HSE06 ΔSCF on r2SCAN+rVV10 geometries run on fluorinated monoclinic HfO2(-111), with 18.3 F per nm², F atom (bonded to Mo; F-Mo 1.81 Å) of intact adsorbed MoF6, coverage 0.76 per nm² (remark: not checked against measurements; the surface is metastable, as it has a lower form; a bond of the surface opens; less sure, as electrons probably drifted into a level that the hole pulls down) finished: F 1s BE shift (reference: F attached to Mo in MoF6 vapor) = 0.53 eV
r2SCAN ΔSCF run on 4H-SiC, fluorine substitutional on carbon complexed with a silicon-on-carbon antisite defect, 4H polytype, charge +1, on the C site with 4 Si at 1.89 Å, atom: F with 2 Si at 1.79 to 1.80 Å, part of the defect (remark: such values missed their lab check, which had only other elements) finished: ΔE_B(F 1s) relative to F_C (q = +1) = 0.05 eV, initial-state term of ΔE_B(F 1s) (reference: F on the C site, defect charge +1) = 0.03 eV, final-state component of the F 1s CLS (vs. F_C with q = +1) = 0.02 eV
HSE06 ΔSCF on r2SCAN+rVV10 geometries run on bare rutile SnO2(110), F atom (in F5Mo; bonded to Mo, and to Sn of the surface) of reacted MoF6 (split into F5Mo (on O and Sn) and F (on Sn)), coverage 0.78 per nm² (remark: not checked against measurements; other products may be lower; less sure, as electrons probably drifted into a level that the hole pulls down) finished: F 1s BE shift (reference: F attached to Mo in MoF6 vapor) = -1.09 eV
r2SCAN ΔSCF on r2SCAN+rVV10 geometries run on clean β-Ga2O3(010) surface, F atom (bonded to 2 Ga of the surface) of reacted HF (split into F (on Ga) and H (on O)), adsorption density 0.73 nm⁻² (remark: not checked against measurements; the surface is metastable, as it has a lower form; other products may be lower) finished: F 1s BE shift (reference: F attached to H in HF vapor) = -2.91 eV, initial-state term of ΔE_B(F 1s) relative to F attached to H in HF gas = 0.70 eV, F 1s BE shift due to final-state effects, referenced to F bound to H in HF vapor = -3.61 eV
PBEsol ΔSCF on r2SCAN+rVV10 geometries run on O(2×2)/Ru(0001) surface with hcp-site O at 1/4 ML coverage, F atom (bonded to C, and to Ru of the surface) of intact adsorbed CH2F2, adsorption density 0.99 nm⁻² (remark: not checked against measurements) finished: F 1s binding energy shift relative to F bonded to C in gas-phase CH2F2 (work function of the adsorbate-free surface added) = -1.72 eV
PBEsol ΔSCF on r2SCAN+rVV10 geometries run on CH3-terminated Si(111) (one CH3 per surface Si atom), F atom (in ClF, which has no bond to the surface; bonded to Cl) of reacted ClF3 (split into ClF (with no bond to the surface), CH3F (with CH3 from the slab, with no bond to the surface) and F (on Si)), adsorption density 0.87 nm⁻² (remark: not checked against measurements; other products may be lower; less sure, as electrons probably drifted into a level that the hole pulls down; a charge-transfer final state, so the main line may lie higher) finished: F 1s chemical shift referenced to gas-phase ClF3, mean of 3 F bonded to Cl = -4.32 eV
PBEsol ΔSCF on r2SCAN geometries run on monoclinic ZrO2 (space group P21/c), titanium substitutional on zirconium complexed with fluorine in an interstitial position, charge -1, atom: F with 3 Zr at 2.22 to 2.34 Å and 6 O at 2.29 to 2.63 Å, part of the defect (remark: such values missed their lab check, which had only other elements) finished: ΔE_B(F 1s) relative to F_O (q = +1) = -1.71 eV
PBEsol ΔSCF on r2SCAN+rVV10 geometries run on hydroxylated α-Al2O3(0001) surface with 15.3 bridging OH groups per nm², F atom (in F4P; bonded to P; F-P 1.55 Å; one of 2 alike) of reacted PF5 (split into F4HOP (with OH from the slab, with no bond to the surface) and F (on Al)), adsorption density 0.73 nm⁻² (remark: not checked against measurements; other products may be lower) finished: F 1s chemical shift referenced to gas-phase PF5, mean of 5 F bonded to P = -2.18 eV
r2SCAN ΔSCF on r2SCAN+rVV10 geometries run on Ir(111), with a quarter layer of O in fcc hollows (2×2), F atom (bonded to Ta; F-Ta 1.88 Å) of intact adsorbed TaF5, coverage 0.98 per nm² (remark: not checked against measurements; a bond of the surface opens) finished: ΔE_B(F 1s) + Φ(adsorbate-free surface), relative to the average over 5 F bonded to Ta in gaseous TaF5 = -3.88 eV, initial-state part of the F 1s shift (relative to F bonded to Ta in gaseous TaF5, a mean over 5 such atoms, after adding the adsorbate-free surface's work function) = -1.83 eV, final-state (screening) part of the F 1s shift (relative to F bonded to Ta in gaseous TaF5, a mean over 5 such atoms, after adding the adsorbate-free surface's work function) = -2.05 eV
HSE06 ΔSCF on r2SCAN+rVV10 geometries run on a-Si3N4 with 4.3 NH2 sites and 4.3 NH sites per nm² of surface, F atom (bonded to Si of the surface) of reacted hexafluorobutadiene (split into C4F5 (on N) and F (on Si)), adsorption density 0.86 nm⁻² (remark: not checked against measurements; one small patch, and a learned potential made the glass; the surface is metastable, as it has a lower form; other products may be lower) finished: F 1s core-level shift vs. gas-phase C4F6 (F bonded to C, F–C bond length 1.31 Å) = -5.21 eV
r2SCAN ΔSCF on r2SCAN+rVV10 geometries run on bare, unpassivated (110) GaAs, F atom (bonded to W; one of 6 alike) of intact adsorbed WF6, adsorption density 0.74 nm⁻² (remark: not checked against measurements; less sure, as electrons probably drifted into a level that the hole pulls down) finished: F 1s BE shift (reference: F attached to W in WF6 vapor) = -3.28 eV, F 1s BE shift due to final-state effects, referenced to F bound to W in WF6 vapor = -2.15 eV